Formula, Method, Result
MgF2(100)/RbLaSe2(10-14) stack, r2SCAN+rVV10, W_sep 0.651 J m⁻²; minimum distance across the interface d_min 2.43 Å; interfacial dipole energy 1.17 eV
Fm-3m ScS(100) on Fm-3m Yb(100), r2SCAN+rVV10, W_sep 1.55 J m⁻²; minimum distance across the interface d_min 2.71 Å